With HSE06, we obtain for NaBPO4F (space group Cc) a calculated band gap of 7.82 eV.